Calculated properties

one Re atom on free-standing monolayer 1H-MoS2 with Re in place of one Mo was studied in rev-vdW-DF2 on r2SCAN+rVV10 geometries (remark: not checked against measurements; assumes that the spin changes freely), where its ΔE‡ for passage through the sheet, relative to the landing site equals 2.77 eV.
Within transition-state theory on r2SCAN+rVV10, the etch step NF3(g) → 2 F (each on 1 Sn) + NF (on 1 O) (NF3 breaking its N-F bond) on bare rutile SnO2(110) (1.29 nm² cell) (remark: not checked against measurements; sensitive to the slab's thickness) is found to have a log10 of the reaction rate per free site in s⁻¹ from the gas phase at 1 Torr and 600 °C of 4.0, a log base 10 of the per-second reaction rate constant of the adsorbed species at 25 °C of 10.8, a log base 10 of the per-second reaction rate constant of the adsorbed species at 250 °C of 11.4 and a log base 10 of the per-second reaction rate constant of the adsorbed species at 600 °C of 11.7.
He trapped at a vacancy of Co in cobalt monosilicide (P2_13) (He coordinated by 7 Si and 6 Co, vacancy formation energy included, He referenced to He gas and removed Co to elemental Co) was studied in RPBE on rescaled r2SCAN geometries (remark: not checked against measurements), where its solution energy without ZPE correction equals 3.59 eV and its heat of solution with the ZPE correction calculated in r2SCAN equals 3.71 eV.
Within r2SCAN with a full core hole, an O atom (neighbours Zn at 1.92 Å (which has 4 O), Ga at 1.92 Å (5 O), In at 2.05 Å (6 O)) in amorphous In-Ga-Zn oxide (In:Ga:Zn = 3:1:2) (defect-free, quenched sample 5, 1 eV broadening, energy scale calibrated to ZnO's measured peak) (remark: such values missed their lab check; a learned potential made the glass) is found to have an O K-edge absorption onset at a cross section of 0.25 Mb of 531.57 eV, an intensity-weighted mean energy of the O K-edge absorption (528–548 eV) of 538.55 eV, an E_peak (O K-edge XAS, peak 1 of 3) of 533.4 eV, an absorption peak position E_peak at the O K edge (peak 2 of 3) of 538.8 eV and an O K-edge XANES peak position (peak 3 of 3) of 540.6 eV.
Within r2SCAN+rVV10, Sb_6 cluster on the clean ZrN(100) surface (before reaction with the surface) (remark: this method missed its lab check; the program warned about an electronic state; the flat form isn't level) is found to have a relative energy of the upright or heaped isomer with respect to the flat-lying isomer of 0.28 eV.
the aqueous etch step in which water breaks the Si-H bond of SiH2(SiH3)-H (cluster model for silicon) with the aid of NH3 (associative attack at 1 molar etchant, with 3 more water molecules included explicitly) was studied in r2SCAN-D4/SMD//B3LYP-D4 (remark: this method missed its lab check), where its Gibbs free energy of association of the separated reactants into the reactant complex at 25 °C equals 29.6 kJ mol⁻¹, its Gibbs energy of activation for TS1 measured from the separated reactants (Si-O formation and H transfer, 25 °C) equals 69.2 kJ mol⁻¹, its Gibbs free energy of the intermediate (adduct) relative to the separated reactants at 25 °C equals 65.5 kJ mol⁻¹, its Gibbs energy of the second transition state relative to the separated reactants (Si-N forms, Si-H breaks and H transfer, 25 °C) equals 73.5 kJ/mol and its relative Gibbs energy of the post-reaction complex (25 °C, separated reactants as zero) equals -39.7 kJ mol⁻¹.
Within DLPNO-CCSD(T)/CBS//B3LYP-D4 plus ωB97M-V/SMD solvation, the aqueous cleavage of the Si-N bond of SiH3-NHSiH3 (a cluster model of hydrogen-rich nitride or polysilazane) by F⁻ (associative attack at 1 molar etchant, with 3 more water molecules included explicitly) (remark: this method missed its lab check; rough, as its top isn't a saddle; ωB97M-V's Si-N barriers are far below those from measured etch rates) is found to have a log10 k (Eyring, per bond, k in s⁻¹, 25 °C, 1 M etchant) of -1.4.
Within a mean-field microkinetic model on optB88-vdW//rev-vdW-DF2 (worse than guessing on published processes), thermal ALD of Cu on Cu(111) from [Cu(iPr-amd)]2, then O2, then NH3 (doses: 10 Pa for 2 s then 100 Pa for 10 s then 100 Pa for 10 s, with 5 s purges, iPr-amd: N,N'-diisopropylacetamidinate) (remark: this model missed its lab check; the precursor already loosens a ligand as it lands; the model has no sink for the precursor's carbon, so any that stays limits growth; saturation is unsure, as dense layers rebuild the surface; unlimited, CVD-like growth from an endless supply of gas) is found to have a net Cu loading per cycle at T = 200 °C of 420 atoms/nm² and a net Cu loading per cycle at T = 300 °C of 8400 atoms/nm².